DFT results

Formula	Space group	Method	Energy above the convex hull [meV per atom]	Cohesive energy [eV per atom]	ρ [g/cm^3]
Cs2H6NaSc	Fm-3m	DFT-r2SCAN	21	2.43	3.09